Computed values

According to r2SCAN, an ordered alloy formed by replacing 1 out of every 8 Al atoms with Zn in AlN (P63mc) (wurtzite-type, uncharged Al7ZnN8 cell in space group P3m1, [0001] tensile loading with all other stresses relaxed to zero) has a total magnetization per 16-atom cell under 0% tensile strain of 1 Bohr magnetons, a total magnetization per 16-atom cell under 1% tensile strain of 1 Bohr magnetons, a total magnetization per 16-atom cell under 2.5% tensile strain of 1 Bohr magnetons, a total magnetization per 16-atom cell under 5% tensile strain of 1 Bohr magnetons, a total magnetization per 16-atom cell under 7.5% tensile strain of 1 Bohr magnetons and a total magnetization per 16-atom cell under 10% tensile strain of 1 Bohr magnetons.

According to PBEsol, Fe (Im-3m) ([100] tensile deformation with full transverse and shear relaxation) has a total magnetization per 1-atom cell under 12.5% tensile strain of 2.2 Bohr magnetons, a total magnetization per 1-atom cell under 15% tensile strain of 2.21 Bohr magnetons, a total magnetization per 1-atom cell under 16.2% tensile strain of 2.22 Bohr magnetons, a total magnetization per 1-atom cell under 17.5% tensile strain of 2.22 Bohr magnetons, a total magnetization per 1-atom cell under 18.6% tensile strain of 2.23 Bohr magnetons and a total magnetization per 1-atom cell under 20% tensile strain of 2.24 Bohr magnetons.